DFT results

amorphous mixed oxide of indium, gallium and zinc in the atomic proportions 4:2:3, O atom (bonded to 2 In and 1 Zn; to 2 In and 2 Zn without the defect; 2.23 Å from the defect) at interstitial H (charge -1; as a hydroxyl; nearest metals Zn at 2.3 Å, Zn at 2.3 Å, Zn at 2.5 Å, In at 2.7 Å and In at 3.1 Å)
functional: r2SCAN
remark: such values missed their lab check; a learned potential made the glass; it may ionize in a larger cell; metals trap two of the electrons, and in HSE06 such forms are almost never as stable as charge +1
C_Q (e²qQ/h) of ¹⁷O: 4.52 MHz
EFG asymmetry parameter η: 0.70

amorphous mixed oxide of indium, gallium and zinc in the atomic proportions 3:1:2, O atom (bonded to 1 In, 1 Ga and 1 Zn; 2.64 Å from the defect) at interstitial H (charge -1; as H on metal; nearest metals In at 1.7 Å, Ga at 1.9 Å, Zn at 2.9 Å, Ga at 3.0 Å and Ga at 3.2 Å)
functional: r2SCAN
remark: such values missed their lab check; a learned potential made the glass; usually not the lowest form at this charge; the sign means little, as η is near 1
C_Q (e²qQ/h) of ¹⁷O: 3.21 MHz
EFG asymmetry parameter η: 0.97

amorphous mixed oxide of indium, gallium and zinc in the atomic proportions 5:1:3, O atom (bonded to 1 In, 1 Ga and 1 Zn at 1.82 to 2.03 Å), quenched structure 2, no defects
functional: HSE06 on r2SCAN geometries
remark: such values missed their lab check; a learned potential made the glass
C_Q (e²qQ/h) of ¹⁷O: 5.70 MHz

a-InGaZnO4 cooled at a rate of 3 × 10¹² K/s, O atom (neighbours Ga at 1.85 Å (which has 4 O), Ga at 1.90 Å (4 O), In at 2.08 Å (5 O); 2.53 Å from the defect) at an O vacancy holding one H (charge +1; as H on metal; the missing O was bonded to 1 In and 2 Ga; nearest metals Ga at 1.5 Å, Ga at 2.0 Å, In at 2.5 Å, In at 3.2 Å and Ga at 3.6 Å)
functional: HSE06 on r2SCAN geometries
remark: such values missed their lab check; a learned potential made the glass; includes a lasting rearrangement of the glass
C_Q (e²qQ/h) of ¹⁷O: 6.49 MHz
EFG asymmetry parameter η: 0.73

non-crystalline In-Zn oxide of metal composition In:Zn = 2:1, O atom (bonded to 3 In and 1 Zn; 3.18 Å from the defect) at an O vacancy (charge +2; the missing O was bonded to 3 In; nearest metals In at 2.2 Å, In at 2.2 Å, In at 2.8 Å, In at 3.3 Å and In at 3.6 Å)
functional: r2SCAN
remark: such values missed their lab check; a learned potential made the glass; includes a lasting rearrangement of the glass
C_Q (e²qQ/h) of ¹⁷O: -1.92 MHz
EFG asymmetry parameter η: 0.88

amorphous mixed oxide of indium, gallium and zinc in the atomic proportions 1:1:4, O atom (of a hydroxyl; neighbours Ga at 1.90 Å (which has 4 O), Zn at 2.04 Å (4 O); H at 0.981 Å; 0.98 Å from the defect) at interstitial H (charge +1; as a hydroxyl; nearest metals Ga at 2.4 Å, Zn at 2.6 Å, In at 2.6 Å, Ga at 3.1 Å and Ga at 3.5 Å)
functional: LAK on r2SCAN geometries
remark: such values missed their lab check; a learned potential made the glass
C_Q (e²qQ/h) of ¹⁷O: -5.67 MHz
EFG asymmetry parameter η: 0.73

amorphous mixed oxide of indium, gallium and zinc in the atomic proportions 2:1:2, O atom (bonded to 2 In, 1 Ga and 1 Zn at 1.84 to 2.30 Å), quenched structure 4, no defects
functional: HSE06 on r2SCAN geometries
remark: such values missed their lab check; a learned potential made the glass
C_Q (e²qQ/h) of ¹⁷O: -3.55 MHz

amorphous In-Zn oxide (In:Zn = 1:3), O atom (bonded to 1 In and 3 Zn at 1.95 to 2.21 Å), defect-free, quenched sample 2
functional: HSE06 on r2SCAN geometries
remark: such values missed their lab check; a learned potential made the glass
C_Q (e²qQ/h) of ¹⁷O: -2.32 MHz